Computed values

1. a-InGaZnO4, nearest metal to an H on metal at interstitial H (charge -1): HSE06 on r2SCAN geometries (remark: such values missed their lab check; a learned potential made the glass; some sites include a lasting rearrangement of the glass; most sites probably have a lower form) zinc-67 quadrupolar coupling magnitude C_Q averaged across 30 sites where the atom is zinc 20.4 MHz, minimum magnitude of the ⁶⁷Zn quadrupolar coupling constant C_Q over 30 sites where that atom is Zn 9.9 MHz, upper end of the range of ⁶⁷Zn C_Q magnitudes across 30 sites occupied by zinc 36.5 MHz, 1σ width of the distribution of zinc-67 quadrupolar coupling (C_Q) magnitudes over 30 Zn sites 6.8 MHz, size of the quadrupole coupling C_Q of ⁶⁷Zn (mean over the 18 sites where it's bonded to 3 O and 1 H) 22.1 MHz, size of the quadrupole coupling C_Q of ⁶⁷Zn (mean over the 12 sites where it's bonded to 4 O and 1 H) 17.8 MHz